{"formula": "monoclinic Ni3Sn4", "sg": "C2/m, monoclinic", "xc": "r2SCAN + spin-orbit coupling", "remark": "not checked against measurements", "ρλ product (constant mean free path), xx, along a [×10⁻¹⁶ Ω m²]": 20.8, "product of resistivity and mean free path along the b axis, (ρλ)_yy, constant-λ model [×10⁻¹⁶ Ω m²]": 10.4, "zz component of resistivity times mean free path, constant-mean-free-path approximation [×10⁻¹⁶ Ω m²]": 17.4, "(ρλ)_xz, constant mean free path [×10⁻¹⁶ Ω m²]": 4.88, "orientation-averaged ρ₀λ figure of merit in the constant-mean-free-path approximation [×10⁻¹⁶ Ω m²]": 14.3}
{"formula": "orthorhombic CaAu2", "sg": "Imma, orthorhombic", "xc": "r2SCAN + spin-orbit coupling", "remark": "not checked against measurements", "(ρ₀λ)_a, constant mean free path [×10⁻¹⁶ Ω m²]": 12.9, "product of bulk resistivity and electron mean free path for current along b, with constant mean free path [×10⁻¹⁶ Ω m²]": 22.6, "resistivity–mean free path product for transport along c, constant-λ approximation [×10⁻¹⁶ Ω m²]": 15.4, "orientation-averaged ρ₀λ figure of merit in the constant-mean-free-path approximation [×10⁻¹⁶ Ω m²]": 16.1}
{"formula": "monoclinic La3Cd2As6", "sg": "C2/m, monoclinic", "case": "r2SCAN-optimized geometry with lattice parameters b < c < a", "xc": "r2SCAN + spin-orbit coupling", "ρ_0λ from the directionally averaged conductivity in the constant-mean-free-path approximation [×10⁻¹⁶ Ω m²]": 36.6}